First-principles data

* the sublimation 1/2 Al2(CH2SiMe3)4(dmae)2(s) → AlC12H32NOSi2(g) (CH2SiMe3 has SMILES C[Si](C)(C)[CH2-]), molecular crystal, space group C2/c, 2 formula units per primitive cell, hypothetical packing copied from the In analogue: r2SCAN-D4//rev-vdW-DF2 (remark: the same calculation in rev-vdW-DF2 missed its lab check on differences between like compounds) electronic energy change on sublimation (no vibrational terms) 139.2 kJ mol⁻¹, latent heat of sublimation at 298 K, estimated by subtracting 2RT from the static energy 134.2 kJ mol⁻¹
* reaction chd* → cyclo[CH2CHCHCHCHCH]* + H* on Rh(111) precovered with 1.9 acac per nm², 1.57 nm² cell, acac: acetylacetonate, chd: 1,3-cyclohexadiene: harmonic transition-state theory on r2SCAN+rVV10//rev-vdW-DF2 (remark: the same calculation in rev-vdW-DF2 missed its lab check on clean surfaces' barriers; the slab's lower magnetic state isn't used; may be too fast, as any rise to the separated fragments isn't counted) decadic logarithm of the forward rate coefficient in s⁻¹ at 200 °C 12.4, decadic logarithm of the forward rate coefficient in s⁻¹ at 300 °C 12.6, decadic logarithm of the forward rate coefficient in s⁻¹ at 400 °C 12.7
* Pt(CH₂CHCH₂)₂* + O* → Pt(CH₂CHCH₂)* + CH₂CH(CH₂)O* on Pt(111): harmonic transition-state theory on rev-vdW-DF2 (remark: this method missed its lab check on barriers; a much lower path may exist; only an estimate, as no saddle converged) log10 of the forward reaction rate per site in s⁻¹ at unit coverages and 200 °C -9.0, log10 of the forward reaction rate per site in s⁻¹ at unit coverages and 300 °C -4.6, log10 of the forward reaction rate per site in s⁻¹ at unit coverages and 400 °C -1.5, log10 of the reverse rate coefficient in s⁻¹ per surface site at 300 °C, for unit coverages of the reacting species -4.1
* a free-standing (001) film of 4 cation layers cut from tetragonal (P42/nmc) HfO2, indexed on a 3.6 × 3.6 × 5.2 Å cell, in-plane lattice relaxed, with areas as cut, bare: HSE06 on r2SCAN+rVV10 geometries (remark: not checked against measurements; the film left that phase as it relaxed, and what it became depends on the search) surface excess energy per unit area relative to the parent crystal, averaged over both sides 0.654 J m⁻², total energy relative to the bulk m-phase (P21/c) 414.1 meV per cation